## Si(100)-(2×1), with one H on each dimer atom, etch step (*Si)2(*SiH)SiBr + HF(g) → (*Si)2SiBrF + *SiH2 (HF breaking the Si-Si dimer bond), 1.18 nm² cell
HSE06-D3(BJ)//r²SCAN+rVV10 results
remark: r2SCAN+rVV10 missed its lab check on barriers
activation barrier (from the adsorbed state): 1.85 eV
transition-state energy (relative to the separated reactants): 1.56 eV
reverse barrier: 2.59 eV

## amorphous SiO2 surface bearing 4.1 Si-CH3 groups per square nanometer, etch step (*O)2Si(CH3)2 + HCl(g) → (*O)2SiCl(CH3) + CH4(g) (HCl replacing CH3), attack on the 1.84 Å bond of the Si with pre-reaction bonds to O (1.64, 1.65 Å) and C (1.84, 1.85 Å), in a cell of 1.45 nm²
HSE06-D3(BJ)//r²SCAN+rVV10 with a ωB97M-V cluster correction results
remark: r2SCAN+rVV10 missed its lab check on barriers; may include the release of crowding strain; one patch of a glass that a learned potential made; one site of one small amorphous model
activation barrier (from the adsorbed state): 1.92 eV
transition-state energy (relative to the separated reactants): 1.62 eV
reverse barrier (from the adsorbed products): 3.14 eV